Compound  Symmetry  Case  Theory  Remark  Result
baddeleyite-type HfO2  -  Si_Hf-Ti_Hf complex, most stable geometry for each charge state  DD-r2SCAN  the spin is unsure; not checked against measurements  relaxation volume (charge state -2, electron reservoir at the VBM) 5.5 Å³; Ω_rel for q = -2 with EF at the conduction-band minimum 3.0 Å³; ∂E^f/∂ε_biax, (001) plane, tensile ε > 0, q = -2, EF = VBM -31 meV/%; strain sensitivity of the charged-state formation energy at the VBM, q = -2, uniaxial tensile stress along [100], signed per unit tensile strain -134 meV/%
ZnO  -  Ag_Zn-In_Zn complex, most stable geometry for each charge state  DD-r2SCAN  not checked against measurements  V_rel (q = 0) 14.4 Å³; formation energy sensitivity to equibiaxial tensile strain in the (001) plane for the defect with charge 0, ∂E_form/∂ε -163 meV/%; minimum ∂E_form/∂ε over orientations, uniaxial tension along [100] with lateral relaxation, charge state 0 -46 meV/%; dE_f/dε for uniaxial stress ∥ [100] (ε > 0 in tension, q = 0, max. over orientations) -44 meV/%
α-Al2O3  -  C_Al-Si_Al complex, most stable geometry for each charge state  r2SCAN  not checked against measurements  relaxation volume (charge state +1, electron reservoir at the VBM) -4.0 Å³; Ω_rel for q = +1 with EF at the conduction-band minimum 3.9 Å³
4H-SiC  -  Ga_Si-Sc_Si complex, most stable geometry for each charge state  HSEsol  the pair may not be bound; not checked against measurements  relaxation volume (charge state -2, electron reservoir at the VBM) 14.1 Å³; Ω_rel for q = -2 with EF at the conduction-band minimum 13.4 Å³; ∂E^f/∂ε_biax, (001) plane, tensile ε > 0, q = -2, EF = VBM -369 meV/%; rate of change of the formation energy with uniaxial-stress tensile strain along [100], q = -2, Fermi energy at the valence band edge, lowest value over orientations -148 meV/%; maximum strain derivative of the defect formation energy over orientations, uniaxial tension along [100], charge state -2, Fermi level at the VBM -144 meV/%
wurtzite GaN  P63mc  As on N's site next to P on N's site, in its lowest form at each charge  DD-r2SCAN  not checked against measurements  relaxation volume (charge state +1, electron reservoir at the VBM) 30.2 Å³; Ω_rel for q = +1 with EF at the conduction-band minimum 36.3 Å³; ∂E^f/∂ε_biax, (001) plane, tensile ε > 0, q = +1, EF = VBM -532 meV/%; rate of change of the formation energy with uniaxial-stress tensile strain along [100], q = +1, Fermi energy at the valence band edge, lowest value over orientations -224 meV/%; maximum strain derivative of the defect formation energy over orientations, uniaxial tension along [100], charge state +1, Fermi level at the VBM -90 meV/%
zinc-blende GaP  F-43m  Ru on Ga's site, in its lowest form at each charge  HSE06  the spin is unsure; not checked against measurements  relaxation volume (charge state -1, electron reservoir at the VBM) -3.6 Å³; Ω_rel for q = -1 with EF at the conduction-band minimum -0.4 Å³; ∂E^f/∂ε_biax, (001) plane, tensile ε > 0, q = -1, EF = VBM 23 meV/%; rate of change of the formation energy with uniaxial-stress tensile strain along [110], q = -1, Fermi energy at the valence band edge, lowest value over orientations -11 meV/%; maximum strain derivative of the defect formation energy over orientations, uniaxial tension along [110], charge state -1, Fermi level at the VBM 33 meV/%
cubic BAs  F-43m, No. 216  Cr_B center, most stable geometry for each charge state  HSE06  not checked against measurements  relaxation volume (charge state +1, electron reservoir at the VBM) 15.9 Å³; Ω_rel for q = +1 with EF at the conduction-band minimum 14.9 Å³; ∂E^f/∂ε_biax, (001) plane, tensile ε > 0, q = +1, EF = VBM -220 meV/%; strain sensitivity of the charged-state formation energy at the VBM, q = +1, uniaxial tensile stress along [110], signed per unit tensile strain -108 meV/%
GaAs  -  Mo_Ga center, most stable geometry for each charge state  HSE06  -  relaxation volume (charge state +1, electron reservoir at the VBM) 4.8 Å³; Ω_rel for q = +1 with EF at the conduction-band minimum 23.5 Å³; ∂E^f/∂ε_biax, (001) plane, tensile ε > 0, q = +1, EF = VBM -25 meV/%; strain sensitivity of the charged-state formation energy at the VBM, q = +1, uniaxial tensile stress along [110], signed per unit tensile strain -12 meV/%
MgO  -  Ga_Mg-Ti_Mg complex, most stable geometry for each charge state  HSE06  the pair may not be bound; not checked against measurements  relaxation volume (charge state +2, electron reservoir at the VBM) 3.0 Å³; Ω_rel for q = +2 with EF at the conduction-band minimum 23.7 Å³
sinoite (Si2N2O)  -  vanadium interstitial defect, in the most stable geometry along its diffusion pathway  r2SCAN  a rival form or path lies close; not checked against measurements  relaxation volume (charge state +2, electron reservoir at the VBM) -9.8 Å³; Ω_rel for q = +2 with EF at the conduction-band minimum 11.5 Å³
alpha-quartz GeO2  -  Y_Ge-Y_Ge complex, most stable geometry for each charge state  DD-r2SCAN  depends on the cell's size; not checked against measurements  V_rel (q = 0) 20.5 Å³; formation energy sensitivity to equibiaxial tensile strain in the (001) plane for the defect with charge 0, ∂E_form/∂ε -70 meV/%; minimum ∂E_form/∂ε over orientations, uniaxial tension along [100] with lateral relaxation, charge state 0 -74 meV/%; dE_f/dε for uniaxial stress ∥ [100] (ε > 0 in tension, q = 0, max. over orientations) 34 meV/%
W5Si3  I4/mcm, No. 140  N at a vacancy of W near W on Si's site, replacing one 8h Si atom  r2SCAN  -  defect relaxation volume (192-site supercell) 1.8 Å³; nearest defect atom–W distance 1.95 Å; Q_Bader(N), defect atom -1.40 e
Ge  -  N_Ge-Sn_Ge complex, most stable geometry for each charge state  DD-r2SCAN  -  relaxation volume (charge state -1, electron reservoir at the VBM) -9.1 Å³; Ω_rel for q = -1 with EF at the conduction-band minimum -16.8 Å³; (dE_f/dε_∥)_min over orientations, (001) biaxial strain, tension positive, q = -1, EF = E_VBM 22 meV/%; biaxial strain coefficient of the defect formation energy ((001) plane, tensile positive), highest value over all orientations, charge state -1, Fermi energy at the valence-band edge 119 meV/%; rate of change of the formation energy with uniaxial-stress tensile strain along [110], q = -1, Fermi energy at the valence band edge, lowest value over orientations -54 meV/%; maximum strain derivative of the defect formation energy over orientations, uniaxial tension along [110], charge state -1, Fermi level at the VBM 94 meV/%
wurtzite AlN  P63mc  Mg on Al's site next to Ti on Al's site, in its lowest form at each charge  HSE06  not checked against measurements  relaxation volume (charge state +1, electron reservoir at the VBM) 7.9 Å³; Ω_rel for q = +1 with EF at the conduction-band minimum 14.9 Å³; ∂E^f/∂ε_biax, (001) plane, tensile ε > 0, q = +1, EF = VBM -152 meV/%; rate of change of the formation energy with uniaxial-stress tensile strain along [100], q = +1, Fermi energy at the valence band edge, lowest value over orientations -55 meV/%; maximum strain derivative of the defect formation energy over orientations, uniaxial tension along [100], charge state +1, Fermi level at the VBM -53 meV/%
Ti2AlC  P6_3/mmc, No. 194  P_i migration, rate-limiting saddle for diffusion confined to the (001) plane, P bonded to 3 Al and 2 Ti, with host Al atoms pushed off their ideal sites  r2SCAN  rough, from a coarse k-mesh  relaxation volume 3.5 Å³
α-quartz SiO2  P3221  C on O's site next to interstitial Cu, in its lowest form at each charge  DD-r2SCAN  not checked against measurements  V_rel (q = 0) 27.1 Å³